First-principles data

LDA gives the MgZrPd2 (110) surface (Fm-3m, cubic) (11.4 Å thick layer) a N(E) within ~0.2 eV of E_F of 0.740 states/eV per atom.
GGA-PBEsol gives the NbCo3Al2 (110) surface (P4/mmm, tetragonal) (7.8 Å thick layer) a N(E) within ~0.2 eV of E_F of 0.950 states/eV per atom.
r2SCAN+SOC gives the Au4Sn2Bi3 (110) surface (C2/m, monoclinic) (7.9 Å thick layer) a N(E) within ~0.2 eV of E_F of 0.375 states/eV per atom.
SOGGA gives the MgHfZn2 (110) surface (Fm-3m, cubic) (4.6 Å thick layer) a N(E) within ~0.2 eV of E_F of 0.945 states/eV per atom.
rev-vdW-DF2 gives a free-standing 2D crystal of HfSeTe (P-3m1, trigonal) (5 ML) a N(E) within ~0.2 eV of E_F of 0.218 states/eV per atom.
r²SCAN gives the Co3PdNi (11-20) surface (R3m, rhombohedral) (8.9 Å thick layer) a N(E) within ~0.2 eV of E_F of 0.900 states/eV per atom, a spin polarization around the Fermi energy of -67.67 % and a largest on-site spin moment of 2.089 μ_B.
BEEF-vdW gives the Ir2CoZn (11-20) surface (R3m, rhombohedral) (8.1 Å thick layer) a N(E) within ~0.2 eV of E_F of 1.040 states/eV per atom, a spin polarization around the Fermi energy of -23.58 % and a largest on-site spin moment of 1.835 μ_B.
GGA-PBEsol gives Sc5GaTe4 (I4/m, tetragonal) a N(E) within ~0.2 eV of E_F of 0.494 states/eV per atom, a G_VRH of 38.71 GPa, a VRH-averaged elastic modulus E of 97.81 GPa, an elastic stiffness c11 of 140.7 GPa, an elastic stiffness c12 of 38.42 GPa and an elastic stiffness c13 of 21.74 GPa.
optB88-vdW predicts that the Pt5Pd3 (110) surface (P4/mmm, tetragonal) (7.8 Å thick layer) has a N(E) within ~0.2 eV of E_F of 1.768 states/eV per atom.
r²SCAN gives the (11-20) facet of In (indium metal) (P63/m, hexagonal) (8.8 Å thick layer) (remark: doubtful) a N(E) within ~0.2 eV of E_F of 0.435 states/eV per atom.
HSE06 gives ZrNiGe (P4/nmm) a N(E) within ~0.2 eV of E_F of 0.322 states/eV per atom.
GGA-PBEsol predicts that a slab model of the (100) surface of Sc2ZrIn (~13 Å thick ({110} of the parent tetragonal lattice), outermost Sc replaced by Li) has a N(E) within ~0.2 eV of E_F of 1.423 states/eV per atom.
LDA predicts that the (010) surface of Sc3Ru2Co (Cmmm) (19.9 Å film) has a N(E) within ~0.2 eV of E_F of 0.813 states/eV per atom.
r2SCAN+SOC gives the NbIr (100) surface (Pmma, orthorhombic) (13.7 Å thick layer) a N(E) within ~0.2 eV of E_F of 0.607 states/eV per atom.
HSE06 gives the Nb5TiC6 (010) surface (C2/m, monoclinic) (4.7 Å thick layer) a N(E) within ~0.2 eV of E_F of 0.376 states/eV per atom.
BEEF-vdW gives the Ba2SrMg (110) surface (P4mm, tetragonal) (6.0 Å thick layer) a N(E) within ~0.2 eV of E_F of 1.421 states/eV per atom.